Simulation summary

ωB97X-D3(BJ) predicts that the gas-phase abstraction Ru(cod)(CO)3 + OH → Ru(cyclo[CH2CH2CHCHCH2CHCHCH])(CO)3 + H2O (cod: 1,5-cyclooctadiene) has an activation entropy at 298 K and 1 bar (from separated reactants, doublet path) of -141.2 J/(mol K) and a zero-point contribution to the activation enthalpy (from separated reactants, doublet path) of -7.3 kJ/mol.
ωB97X-D3(BJ) gives the gas-phase reaction MoH2Cp2 + C6H5OH → MoH2(OC6H5)Cp + CpH (second reactant: a molecular model of a phenolic hydroxyl; surface modeled: an oxidised carbon mask, or a resist) an activation entropy at 298 K and 1 bar (from separated reactants, singlet path) of -181.0 J/(mol K) and a zero-point contribution to the activation enthalpy (from separated reactants, singlet path) of -9.5 kJ/mol.
ωB97X-D3(BJ) predicts that the gas-phase protolysis ScCl3 + CH3C(O)OH → Sc(CH3C(O)O)Cl2 + HCl has an activation entropy at 298 K and 1 bar (from separated reactants, singlet path) of -166.3 J/(mol K) and a zero-point contribution to the activation enthalpy (from separated reactants, singlet path) of -10.1 kJ/mol.
ωB97X-D3(BJ) gives the gas-phase ligand exchange MoO2(acac)2 + SiH2I2 → MoO2(acac)I + SiH2IOC(CH3)(CHC(CH3)(O)) (acac: acetylacetonate) an activation entropy at 298 K and 1 bar (from separated reactants, singlet path) of -209.2 J/(mol K) and a zero-point contribution to the activation enthalpy (from separated reactants, singlet path) of 6.0 kJ/mol.
ωB97X-D3(BJ) gives the gas-phase formation of SiHCl$_{2}$SCH$_{3}$ and HCl from SiHCl$_{3}$ and CH$_{3}$SH by protonolysis an activation entropy at 298 K and 1 bar (from separated reactants, singlet path) of -161.4 J/(mol K) and a zero-point contribution to the activation enthalpy (from separated reactants, singlet path) of -1.7 kJ/mol.
ωB97X-D3(BJ) gives the gas-phase abstraction Ta((CH3)3CN)(N(CH3)2)3 + CH3 → Ta((CH3)3CN)(CH3NCH2)(N(CH3)2)2 + CH4 an activation entropy at 298 K and 1 bar (from separated reactants, doublet path) of -127.9 J/(mol K) and a zero-point contribution to the activation enthalpy (from separated reactants, doublet path) of -2.6 kJ/mol.
ωB97X-D3(BJ) predicts that the gas-phase abstraction Ga(C2H5)3 + CH3 → Ga(CH3CH)(C2H5)2 + CH4 has an activation entropy at 298 K and 1 bar (from separated reactants, doublet path) of -121.6 J/(mol K) and a zero-point contribution to the activation enthalpy (from separated reactants, doublet path) of -2.7 kJ/mol.
ωB97X-D3(BJ) gives gas-phase protolytic ligand exchange between Ga(CH$_{3}$)$_{3}$ and (CH$_{3}$)$_{3}$CNH$_{2}$ forming Ga((CH$_{3}$)$_{3}$CNH)(CH$_{3}$)$_{2}$ and CH$_{4}$ an activation entropy at 298 K and 1 bar (from separated reactants, singlet path) of -180.3 J/(mol K) and a zero-point contribution to the activation enthalpy (from separated reactants, singlet path) of -5.2 kJ/mol.
ωB97X-D3(BJ) gives the ligand-exchange pathway from MoI$_{4}$ + Zn(C$_{2}$H$_{5}$)$_{2}$ to Mo(C$_{2}$H$_{5}$)I$_{3}$ + Zn(C$_{2}$H$_{5}$)I in the gas phase an activation entropy at 298 K and 1 bar (from separated reactants, triplet path) of -193.4 J/(mol K) and a zero-point contribution to the activation enthalpy (from separated reactants, triplet path) of 4.5 kJ/mol.
ωB97X-D3(BJ) gives the gas-phase formation of Hf(CH$_{3}$O)$_{2}$(NH$_{2}$)$_{2}$ and CH$_{3}$OH from Hf(CH$_{3}$O)$_{3}$(NH$_{2}$) and NH$_{3}$ by protonolysis an activation entropy at 298 K and 1 bar (from separated reactants, singlet path) of -171.6 J/(mol K) and a zero-point contribution to the activation enthalpy (from separated reactants, singlet path) of 0.3 kJ/mol.
ωB97X-D3(BJ) predicts that the abstraction reaction Sn(CH$_{3}$)$_{4}$ + O → Sn(CH$_{2}$)(CH$_{3}$)$_{3}$ + OH in the gas phase has an activation entropy at 298 K and 1 bar (from separated reactants, triplet path) of -100.1 J/(mol K) and a zero-point contribution to the activation enthalpy (from separated reactants, triplet path) of -15.7 kJ/mol.
ωB97X-D3(BJ) gives Al(N(CH$_{3}$)$_{2}$)3 + CH$_{3}$SH → Al(N(CH$_{3}$)$_{2}$)2(CH$_{3}$S) + HN(CH$_{3}$)$_{2}$ (gas phase) an activation entropy at 298 K and 1 bar (from separated reactants, singlet path) of -158.0 J/(mol K) and a zero-point contribution to the activation enthalpy (from separated reactants, singlet path) of -2.8 kJ/mol.
ωB97X-D3(BJ) predicts that the gas-phase protolysis SiClF(CH3)2 + HF → SiClF2CH3 + CH4 has an activation entropy at 298 K and 1 bar (from separated reactants, singlet path) of -149.0 J/(mol K) and a zero-point contribution to the activation enthalpy (from separated reactants, singlet path) of 0.3 kJ/mol.
ωB97X-D3(BJ) predicts that the gas-phase abstraction Cu(P(CH3)3)(acac) + O → Cu(P(CH2)(CH3)2)(acac) + OH (acac: acetylacetonate) has an activation entropy at 298 K and 1 bar (from separated reactants, triplet path) of -143.0 J/(mol K) and a zero-point contribution to the activation enthalpy (from separated reactants, triplet path) of -10.8 kJ/mol.
ωB97X-D3(BJ) predicts that the gas-phase protolysis MnCp2 + HBr → MnCpBr + CpH (remark: a ground state's spin is unsure) has an activation entropy at 298 K and 1 bar (from separated reactants, sextet path) of -142.1 J/(mol K) and a zero-point contribution to the activation enthalpy (from separated reactants, sextet path) of 2.4 kJ/mol.
ωB97X-D3(BJ) gives the abstraction reaction CH$_{3}$ + Sb(N(CH$_{3}$)$_{2}$)3 → Sb(CH$_{3}$NCH$_{2}$)(N(CH$_{3}$)$_{2}$)2 + CH$_{4}$ (gas phase) an activation entropy at 298 K and 1 bar (from separated reactants, doublet path) of -129.6 J/(mol K) and a zero-point contribution to the activation enthalpy (from separated reactants, doublet path) of -2.7 kJ/mol.